DFT results

We ran r²SCAN on a (5 0 -1)-oriented Cr2 Mo1 V8 surface (C2/m, No. 12) and found that its surface energy σ is 2.61 J m⁻².
We ran HSE on palladinite (PdO) and found that its calculated minimum vertical gap between the valence and conduction bands is 0.90 eV. Measurements on it find a band gap of 1.0 eV.
We ran r²SCAN on a (1 1 1)-oriented Ba1 S3 Sn1 surface (Pnma, No. 62) and found that its surface energy σ is 0.44 J m⁻².
We ran r²SCAN on half-Heusler VFeSb and found that its E_f is -0.12 eV atom⁻¹.